## La3RuPt (No. 62)
r²SCAN results
average atomic basin volume of lanthanum from Bader analysis: 24.2 Å3
average atomic basin volume of ruthenium from Bader analysis: 26.9 Å3
average atomic basin volume of platinum from Bader analysis: 35.0 Å3

## RbMnScSe3 (Cmcm)
r²SCAN+rVV10 results
highest spin moment in any atom-centred sphere: 4.04 Bohr magnetons

## BaGa4 (No. 139)
r²SCAN results
product of resistivity and electron mean free path along the least favourable axis: 31.2 ×10⁻¹⁶ Ω m²

## La2SnF8 (C2/m)
r²SCAN results
B/G: 2.34
longitudinal elastic wave velocity (vl): 4.47 km/s
vt: 2.33 km/s
vm: 2.61 km/s
Debye temperature θD: 320 K
κL,min: 0.86 W/(m K)

## ordered Tl2Ge0.5Si0.5Se3 (No. 1)
r²SCAN+rVV10 results
calculated Eg (direct): 1.54 eV
calculated energy gap including spin-orbit interaction: 1.35 eV

## Fe(AsF3)2(AsF6)2 (No. 14)
r²SCAN+U+rVV10 results
average atomic basin volume of iron from Bader analysis: 9.4 Å3
average atomic basin volume of arsenic from Bader analysis: 11.2 Å3
average atomic basin volume of fluorine from Bader analysis: 14.4 Å3

## RbHoSiSe4 (No. 11)
r²SCAN+rVV10 results
me* (DOS): 1.6 mₑ
effective density of states at the conduction band edge at room temperature: 5.2e+19 cm⁻³
energy separation to the next conduction band: 0.35 eV
hole eff. mass: 0.89 mₑ
valence-band density-of-states effective mass: 1.8 mₑ
effective valence band density of states (300 K): 6e+19 cm⁻³

## Ba2SnTe2S2 (P21/m)
r²SCAN+rVV10 results
single-crystal elastic constant C44: 18.4 GPa
single-crystal elastic constant C55: 20.7 GPa
single-crystal elastic constant C66: 11.7 GPa
single-crystal elastic constant C15: -7.7 GPa
single-crystal elastic constant C25: 1.0 GPa
single-crystal elastic constant C35: 9.0 GPa

## SrMg3SnN4 (No. 88)
r²SCAN results
energy separation between the two highest valence bands: 0.00 eV

## ScRu2Sn2 (No. 59)
r²SCAN results
L*: 73
CIELAB a*: 6
b* value: 4
CIELAB chroma: 7

## H3B3O6 (Pnma)
r²SCAN+rVV10 results
H–O nearest-neighbor distance: 0.98 Å
B–O nearest-neighbor distance: 1.36 Å

## KNa2IrN2 (No. 58)
r²SCAN results
hole effective mass along [001]: 0.60 mₑ
mh* (∥ a): 11 mₑ
effective hole mass parallel to b: 45 mₑ

## RbTcO3 (No. 2)
r²SCAN results
Vzz(Rb): 3.85 ×10²¹ V/m²
ηQ(Rb): 0.05
Rb quadrupolar coupling constant CQ (absolute value): 12.4 MHz
highest nuclear quadrupole resonance frequency of rubidium: 6.22 MHz
Vzz(Tc): 7.99 ×10²¹ V/m²
ηQ(Tc): 0.90

## In2Ga4O9 (No. 165)
HSE06 results
calculated bandgap energy: 3.71 eV

## Sr4NiSb3O12 (No. 229)
r²SCAN+U results
single-crystal elastic constant C11: 273 GPa
single-crystal elastic constant C12: 85.3 GPa
single-crystal elastic constant C44: 79.7 GPa

## Se2S (No. 5)
r²SCAN+rVV10 results
average Bader charge of Se: 0.13 e
average Bader charge of S: -0.26 e

## KNa2BN2 (No. 139)
r²SCAN results
average Bader charge of K: 0.79 e
average Bader charge of Na: 0.83 e
average Bader charge of B: 2.08 e
average Bader charge of N: -2.26 e

## YNiZn2 (Cmcm)
r²SCAN results
product of resistivity and electron mean free path along the least favourable axis: 21.7 ×10⁻¹⁶ Ω m²

## K4EuP2S8 (No. 72)
r²SCAN+rVV10 results
formation enthalpy: -1.27 eV/atom

## La5Cu4AuAl15 (No. 107)
r²SCAN results
N(EF): 0.26 per eV per atom

## TmMgIn (No. 189)
r²SCAN results
Tm 5d PDOS per atom integrated over occupied states: 2.1
occupied Tm 5d band centre relative to EF: -1.94 eV
In 5s PDOS per atom integrated over occupied states: 1.3
occupied In 5s band centre relative to EF: -6.12 eV
In 5p PDOS per atom integrated over occupied states: 3.2
occupied In 5p band centre relative to EF: -2.13 eV

## S2Br2 (No. 41)
r²SCAN+rVV10 results
effective electron mass in the b direction: 2.3 mₑ
electron effective mass along c: 2.5 mₑ
effective mass of electrons along the crystallographic a axis: 41 mₑ

## Rb3KLi2Bi2 (P3m1)
r²SCAN+rVV10 results
formation enthalpy: -0.50 eV/atom

## Na2CoCl2F2 (C2/m)
HSE06 results
calculated bandgap energy: 4.70 eV

## VWCr3 (No. 63)
r²SCAN results
Fermi-level DOS projected onto V 3d orbitals (per eV per V atom): 0.45
Fermi-level DOS projected onto W 5d orbitals (per eV per W atom): 0.29
Fermi-level DOS projected onto Cr 3d orbitals (per eV per Cr atom): 0.26

## SrEuCu2S2F2 (No. 99)
r²SCAN shifted to the HSE06 gap results
static refractive index n(0): 2.23
ε∞: 4.95
refractive index at 589 nm: 2.34
long-wavelength Δn: 0.121
double refraction for 589 nm light: 0.165
direct optical absorption onset E_onset at 1 μm⁻¹: 2.76 eV

## LiSrNpO5 (No. 15)
r²SCAN results
mean atomic volume: 15.0 Å³ per atom

## NaCuSe (P4/nmm)
r²SCAN results
Vzz(Na): 0.037 ×10²¹ V/m²
ηQ(Na): 0.00
Na quadrupolar coupling constant CQ (absolute value): 0.093 MHz
highest nuclear quadrupole resonance frequency of sodium: 0.046 MHz
Vzz(Cu): -0.36 ×10²¹ V/m²
ηQ(Cu): 0.00

## Te2Se (No. 194)
r²SCAN+rVV10 results
distance between nearest tellurium atoms: 3.02 Å
Te–Se nearest-neighbor distance: 3.09 Å

## Rh2IrS6 (No. 12)
r²SCAN results
average atomic basin volume of rhodium from Bader analysis: 14.0 Å3
average atomic basin volume of iridium from Bader analysis: 15.5 Å3
average atomic basin volume of sulfur from Bader analysis: 17.3 Å3

## Sr3ScHf2As6 (C2/m)
r²SCAN+rVV10 results
absorption cross section per unit volume of a small sphere in water from 400 to 700 nm: 18 μm²/μm³
absorption cross section per unit volume of a small sphere in water from 700 to 1350 nm: 6.2 μm²/μm³

## ZnMnGa4S8 (P-4)
r²SCAN results
B/G: 1.71
longitudinal elastic wave velocity (vl): 4.84 km/s
vt: 2.77 km/s
vm: 3.08 km/s
Debye temperature θD: 330 K
κL,min: 0.75 W/(m K)